Simulation summary

compound & case & method & Wiberg bond order (WBO) of the silicon–oxygen bond to the leaving group & IAO charge on the central Si atom [e] & charge of the departing O atom in the intrinsic atomic orbital basis [e] & WBI(Si–O, forming) \\
\hline
TS1 for Si-O hydrolysis of Si(OSiH3)(OH)2-OSiH3 (SiO2 cluster model) in water & 4 further explicit waters, in pure water, associative path; at this point: Si-O forms & ωB97M-V/SMD//B3LYP-D4 & 0.69 & 1.89 & -1.02 & 0.22 \\